Simulation summary

[r2SCAN+rVV10] TiMo2NiSi4 (space group Pm), -1% uniaxial strain along [100]: DOS within ~0.2 eV of EF = 0.449 states/eV per atom